{"compound": "RbH₂TeCl₈", "space_group": "P1̄", "method": "r2SCAN+rVV10", "DOS at E_F with SOC [per eV per atom]": 0.31}
{"compound": "Ti₃AuC (titanium gold carbide)", "space_group": "Pm3̄m", "method": "DFT-r2SCAN", "DOS at E_F with SOC [per eV per atom]": 0.38}